Ba2CuS3 (space group Immm); PBEsol; lowest Γ-point phonon frequency excluding acoustic modes (imaginary reported as negative) 61.50 1/cm
Co6Zn3Si2Ge (space group Cmmm), -2% equibiaxial strain in (001); HSE12; density of states within about 0.4 eV of the Fermi energy 0.291 states/eV per atom; strain energy per atom 10.03 meV atom⁻¹; average of the two in-plane principal stresses (tension taken as positive) -6.012 GPa
L12 CrNi3; OFR2; magnetic moment 0.55 μB/atom
Cd4HgSe5 (space group R3m), at 8 GPa; r2SCAN (remark: without LO-TO splitting); highest-frequency Γ mode without LO–TO splitting 228 1/cm